| formula | symmetry | functional | B_0 [GPa] | experiment |
|---|---|---|---|---|
| Li2BaTe2 | Pnma | r²SCAN | 29 | - |
| La4BiTe3 | Pm-3m | r²SCAN | 56 | - |
| Zn2GeSiAs4 | I-4 | r²SCAN | 73 | - |
| BaAu2Bi2 | I4/mmm | r2SCAN+rVV10 | 64 | - |
| HgCd2BeTe4 | Pmm2 | r2SCAN+rVV10 | 46 | - |
| V2O5 | P4/n | r2SCAN+rVV10 | 40 | V2O5 (Pmmn): bulk modulus 50 GPa |
| Ta3C2N | P63/mmc | r²SCAN | 342 | - |
| SrLaFeMoO6 | P21 | r²SCAN | 169 | - |
| ZnIn6As4Se4 | F-43m | r2SCAN+rVV10 | 49 | - |
| CsCl-type VMn | - | r²SCAN | 89 | - |
| Sc2SeS | R3m | GGA-PBEsol | 101 | - |
| Cr5C4N | Amm2 | GGA-PBEsol | 379 | - |
| y-Y2Si2O7 | - | r²SCAN | 116 | Y2Si2O7 (γ, P21/c): bulk modulus 112 GPa (ceramic) |
| Ga2GeO5 | P-1 | r²SCAN | 157 | - |
| NbTcGa2Al8 | P312 | r²SCAN | 125 | - |
| LuHg2 | P6/mmm | r²SCAN | 78 | - |